formula & case & functional & remark & activation energy of the vacancy hop relative to W's own (barrier difference less binding) [eV] \\
\hline
substitutional rhodium on an tungsten site in a-W$_{2}$N & avg. over sites & PBEsol on r2SCAN geometries & not checked against measurements; a learned potential made the glass; only 2 sites gave a value; sites were chosen for an easy hop of the host's atom & -0.31 \\